According to DFT-HSE06, LiHoPd6O8 [Pm-3] (remark: 4f levels left out) has a calculated min. direct gap of 0.47 eV.
At the DFT-r2SCAN level, ScMn6Ge6 [P6/mmm] shows a density of 7.32 g/cc, an energy relative to competing phases of 3 meV atom⁻¹, a cohesive energy of the solid of 3.88 eV per atom and a DOS(EF) of 0.23 per eV per atom.
At the DFT-PBEsol level, CoSn [P213] shows a density of 9.78 g/cc, an energy relative to competing phases of 155 meV atom⁻¹ and a DOS(EF) of 0.34 per eV per atom.
At the DFT-r2SCAN level, K2SrF4 [Pbam, orthorhombic] shows a density of 3.04 g/cc, an energy relative to competing phases of 42 meV atom⁻¹ and a cohesive energy of the solid of 4.45 eV per atom.
According to DFT-r2SCAN, Cs3AuSn4 [Pmmn, orthorhombic] has an average volume per atom of 44 Å³ per atom.
According to DFT-r2SCAN, Na2Bi4O7 [C2/c] has a ΔEf of -1.4 eV per atom.
According to r2SCAN+rVV10, Rb3SeF [Pm-3m, cubic] has a density of 3.90 g/cc, an energy relative to competing phases of -9 meV atom⁻¹ and a cohesive energy of the solid of 3.15 eV per atom.
At the DFT-r2SCAN level, CaFe2O4-type NaTi2O4 shows a B0 of 157 GPa.